DFT results

We ran PBEsol on Mg diffusion along the Σ5 (310)[001] symmetric tilt grain boundary in fcc Al (remark: the same calculation in r2SCAN missed its lab check) and found that its segregation energy referenced to the solute's lowest-energy site in bulk Al (negative values favor segregation) is -0.49 eV.